Calculated properties

SevenNet-0 (machine-learned potential) run on Pb2FeTaO6 [P4/mmm] (remark: not the ground state; without LO-TO splitting) finished: highest optical phonon frequency at Γ = 650 cm^-1
PET-OMat-S (machine-learned potential) run on LiNbS2 [P-6m2] finished: bulk modulus B0 = 81 GPa
MACE-MPA-0 (machine-learned potential) run on Pt2AgCuAl6 [P3m1] finished: E_f = -0.52 eV atom⁻¹
r2SCAN run on SnGe3SSe3 [Cm] (remark: doubtful: it relaxed to a cell whose proportions differ from the given one's by over 8%) finished: E_f = -0.22 eV atom⁻¹
r2SCAN+D3(BJ) run on TiVPtS6 [Cm] finished: mass per unit volume = 4.818 g/cc, mean nearest-neighbour distance = 2.345 Å, length of lattice vector a = 12.84 Å, cell parameter along the b axis = 3.396 Å, unit-cell edge length c = 8.030 Å, conventional unit cell angle β = 106.9 °
rev-vdW-DF2 run on MgAl2Se4 [R-3m] finished: calculated direct band gap = 1.048 eV
HSE12s run on Mg3S2Se [R3m] finished: me* = 0.25 m0
HSE06 run on SnSeTe [I212121] finished: calculated Eg = 1.92 eV